Computed values

Fe<sub>10</sub>Si<sub>2</sub>Zr (space group C2/m, no. 12), neutral Fe-on-Si antisite defect (Fe<sub>Si</sub>), calculated in a cell of 26 atoms; DFT (r2SCAN); mean outward shift of the defect site's first shell of neighbours 0.006 Å; largest shift of a host atom 0.023 Å
CaScAuTe3 (space group P21/m), (001) surface, 9.6 Å film; DFT (PBEsol); mean distance to the nearest neighbour 2.839 Å; distance between the film's outermost nuclei 7.225 Å; shortest distance between two atoms 2.724 Å
Sr2Ni3 (space group Cmce); hybrid DFT (HSE06); calculated band gap 0.0 eV
LaMgPdSi<sub>2</sub> (space group I-4m2, no. 119), substitutional Sn on the Si site (Sn<sub>Si</sub>), on 1 of 10 sublattice sites; HSEsol; density of states within about 0.4 eV of the Fermi level 0.206 states/eV per atom
AlHf<sub>2</sub>Si<sub>2</sub> (space group Immm, no. 71), neutral Al vacancy (V<sub>Al</sub>), 30-atom host supercell, chemical potentials taken from the elemental phases; DFT (PBEsol); defect formation energy 0.6 eV
wolframite-type scandium tantalate, substitutional Sn on the Sc site (Sn<sub>Sc</sub>), on 1 of 4 sublattice sites; DFT (r2SCAN); lattice constant a 4.833 Å; lattice constant b 5.708 Å; lattice constant c 5.142 Å; mean distance from the doped site to its 6 nearest neighbours 2.163 Å; change in volume per atom 1.489 %
CY<sub>3</sub>(11-20) slab (space group R-3m, no. 166), 7.1 Å thick; hybrid DFT (HSE06); calculated band gap 0.0 eV
Ta3NbP8 (space group P1); M06-SX (remark: doubtful: it includes the strain energy of another functional's geometry); energy of mixing from NbP2 and TaP2 in the C2/m structure -0.212 meV/atom
Co<sub>2</sub>FeNi<sub>2</sub>Pd<sub>2</sub>Pt<sub>3</sub> (space group I4mm, no. 107); PET-OMat-S (machine-learned potential); energy of formation -0.1 eV/atom
KLi2AsBr6(11-20) slab (space group R-3), 6.7 Å thick; HSEsol; ionization energy 7.5 eV
InNbS<sub>2</sub>(11-20) slab (space group P-6m2, no. 187), 4.9 Å thick; DFT (PBEsol); calculated band gap 0.0 eV
Pb2RuBiO6, (001) film, about 8 Å thick (on the ordered crystal's own axes), with Sn for the outermost Pb; hybrid DFT (HSE06) (remark: doubtful); electron affinity 4.6 eV
LuSeO3F (space group P21/m), (010) surface, 13.8 Å film; r²SCAN+D4; electron affinity 2.6 eV
CoFe<sub>3</sub>(100) slab (space group P4/nmm, no. 129), 7.0 Å thick; SevenNet-l3i5 (machine-learned potential); surface energy 2.8 J/m2
Bi<sub>2</sub>FeMgO<sub>6</sub> (space group R3, no. 146), substitutional Sc on the Mg site (Sc<sub>Mg</sub>), on 1 of 4 sublattice sites; r²SCAN+rVV10; density of states within about 0.4 eV of the Fermi level 0.070 states/eV per atom; spin polarisation near the Fermi level 0.58 %; net spin moment of the cell 17 μB; largest spin moment on one atom 3.976 μB
Ga<sub>5</sub>La<sub>4</sub>Y(101) slab (space group P4/mmm, no. 123), 14.4 Å thick; hybrid DFT (HSE06); work function 3.3 eV
Au<sub>2</sub>Bi<sub>2</sub>InSb(11-20) slab (space group R3m, no. 160), 9.4 Å thick; DFT (PBEsol); work function 4.3 eV
CaO<sub>4</sub>Pu(11-20) slab (space group R-3m, no. 166), 7.7 Å thick; DFT (PBEsol); mean distance to the nearest neighbour 2.065 Å; distance between the film's outermost nuclei 5.939 Å; shortest distance between two atoms 1.898 Å
S<sub>8</sub>SnTaW<sub>2</sub>, neutral S vacancy (V<sub>S</sub>) (next to 2 Sn and 1 W) in a sheet, calculated in a cell of 36 atoms; DFT (r2SCAN) (remark: doubtful); work function 5.5 eV
BiO<sub>5</sub>RbSr<sub>2</sub>(100) slab (space group Immm, no. 71), 4.2 Å thick; HISS+SOC; electron affinity 2.0 eV
lithium metaplumbate (Li<sub>2</sub>PbO<sub>3</sub>) (space group C2/c, no. 15); hybrid DFT (HSE06); shortest distance between two atoms 2.114 Å
defect chalcopyrite zinc gallium selenide, substitutional In on the Zn site (In<sub>Zn</sub>), on 1 of 5 sublattice sites; hybrid DFT (HSE06); calculated widest gap near the Fermi level 2.139 eV; calculated gap between filled and empty levels 0.000 eV; vs lab value: undoped ZnGa2Se4 (defect chalcopyrite, I-4): band gap 2.2 eV (298 K, approximate)
FeLiPtTi (space group F-43m, no. 216); PET-OMat-S (machine-learned potential); bulk modulus 100 GPa
Ag3Cu2 (space group R-3m), Mg substituting for Ag (next to 12 Ag), 1 in 21; SG4; substitution energy -0.6 eV
La<sub>11</sub>Sn<sub>12</sub>Zn<sub>12</sub>Zr (space group P-31m, no. 162); r²SCAN+SOC; density of states within about 0.4 eV of the Fermi level 0.312 states/eV per atom
cadmium silicon phosphide chalcopyrite, substitutional Cu on the Si site (Cu<sub>Si</sub>), on 1 of 10 sublattice sites; DFT (PBEsol) (remark: doubtful: the moment doesn't fit the electron count, so bands are partly filled on this k-mesh); net spin moment of the cell 0.725 μB; largest spin moment on one atom 0.093 μB
AsB<sub>4</sub>P<sub>2</sub>Sb (space group R3m, no. 160), neutral Sb vacancy (V<sub>Sb</sub>), calculated in a cell of 72 atoms; hybrid DFT (HSE06); calculated widest gap near the Fermi level 0.451 eV; calculated gap between filled and empty levels 0.451 eV; net spin moment of the cell 1 μB; largest spin moment on one atom 0.372 μB
CuSbU (space group P6<sub>3</sub>/mmc, no. 194), substitutional Y on the U site (Y<sub>U</sub>), on 1 of 12 sublattice sites; PET-OMat-S (machine-learned potential); substitution energy -0.8 eV
Ti<sub>5</sub>V<sub>8</sub> (space group R-3m, no. 166), neutral Ti vacancy (Vac<sub>Ti</sub>) (12-fold site), Ti-rich case, periodic cell with 52 atoms; DFT (r2SCAN); defect formation energy 1.8 eV
CuNb<sub>2</sub>Ti(110) slab (space group P4mm, no. 99), 6.9 Å thick; r²SCAN+rVV10; work function 4.5 eV
CuMoTi (space group P4/nmm, no. 129), substitutional Zr on the Ti site (Zr<sub>Ti</sub>), on 1 of 8 sublattice sites; DFT (r2SCAN); lattice constant a 3.153 Å; lattice constant c 8.889 Å; mean distance from the doped site to its 9 nearest neighbours 2.758 Å; change in volume per atom 1.776 %
B1 sodium hydride(001) slab, 14.3 Å thick; DFT (r2SCAN); electron affinity 0.6 eV